compound	symmetry	case	theory	remark	result
RbTl3I4	Cmmm	-	HSE06	-	E_f -1.03 eV per atom
MnFe2Al4	R-3m	-	r2SCAN	-	mean atomic volume 13.6 A^3/atom
NiLu2S4	Fd-3m	-	HSE06	not the ground state	calculated band gap 0.00 eV
PtPd5As	P4/mmm	-1.5% biaxial strain in the (001) plane	r2SCAN	-	mean atomic volume 15.5 A^3/atom
Y4CoRh5Sn4	Pm	-	PBEsol	-	ρ 8.587 g cm⁻³; mean nearest-neighbor separation 2.756 Å; lattice parameter a 7.906 Å; cell parameter along the b axis 4.586 Å; c-axis lattice parameter 7.947 Å; conventional unit cell angle β 109.6 degrees
Co4CuSe8	F-43m	-	vdW-DF3-opt1	-	calculated band gap 0.00 eV
LiSr2CuO4	P4/mmm	on the lattice of LiSr2AgO4	GW (G0W0@LDA)	-	calculated band gap 1.85 eV
RuVMo2N2	Amm2	-	RPA@r2SCAN	-	E_f -0.18 eV per atom
InGaSb2	P4/mmm	+3% uniaxial strain along [110]	LDA	doubtful: the k-mesh, or the interpolation on it, may be too coarse	elastic strain energy 7.420 meV/atom; uniaxial stress σ (positive in tension) 2.872 GPa
MnCo2In3	P4/mmm	-	rVV10	-	net spin moment 0.67 μ_B/atom
In6BSb7	R3	-	r2SCAN	without LO-TO splitting	highest-frequency Γ mode without LO–TO splitting 480 1/cm
H4FeO2Cl2	C2/m	+1.5% uniaxial strain along [001]	r2SCAN	doubtful: the run may have ended in a false, metastable or unconverged electronic or spin state	maximum local spin moment 3.656 μB; elastic strain energy 18.99 meV/atom; uniaxial stress σ (positive in tension) 1.651 GPa
hexagonal diamond Si	-	+1.5% shear strain between [0001] and [1-100]	HSE06	-	mean nearest-neighbor separation 2.347 Å; d_min(Si–first shell) 2.346 Å; first-shell Si bond distance (max.) 2.369 Å
CrPt6Pb	P4/mmm	-	revTPSS	-	net spin moment 0.36 μ_B/atom
Ca5Pt4	C2/m	+2.25% biaxial strain in the (001) plane	LDA	doubtful: the k-mesh, or the interpolation on it, may be too coarse	DOS near E_F (about ±0.2 eV) 0.289 states/eV per atom
Fe2C	I4/mcm	at 8 GPa	PBEsol+DMFT	-	largest long-lived d-shell local moment in the paramagnetic state 0.724 μB; largest equal-time local magnetic moment of any d shell 1.888 μB; ratio of the quasiparticle effective mass to the band mass 2.007
Sc5PBi4	Immm	-	PET-OMat-S (machine-learned potential)	-	Voigt–Reuss–Hill shear modulus 30.10 GPa; Hill Young's modulus E_H 77.82 GPa; ν_H 0.293; longitudinal wave velocity of the polycrystalline aggregate 3.809 km s⁻¹; aggregate shear-wave velocity V_S 2.063 km s⁻¹; Debye temperature derived from elastic moduli 232.5 K
Cr3Se4	P-1	-	PBEsol	-	first-shell Cr bond distance (max.) 2.592 Å
TaVCo2	P21/m	-	r2SCAN	-	lattice parameter a 4.839 Å; cell parameter along the b axis 3.849 Å; c-axis lattice parameter 5.848 Å; ρ 11.21 g cm⁻³; mean nearest-neighbor separation 2.416 Å; conventional unit cell angle β 108.0 degrees
Mn3N2	I4/mmm	+1% biaxial strain in the (001) plane	PBEsol	not the ground state	elastic strain energy 2.337 meV/atom; average in-plane normal stress (+ tensile, − compressive) 4.196 GPa
Cu2ZnGeS2Se2	Fmm2	-	PBEsol	-	mean atomic volume 19.8 A^3/atom
AgMnF3	Pm-3m	-	PET-OMat-S (machine-learned potential)	-	min. optical phonon freq. at Γ (imag. as negative) -48.96 1/cm
C10H6As4S4	Fmmm	-	rVV10	-	E_f 0.19 eV per atom
BaPb5	P6/mmm	on the lattice of BaSn5	MACE-MPA-0 (machine-learned potential)	without LO-TO splitting	highest-frequency Γ mode without LO–TO splitting 111 1/cm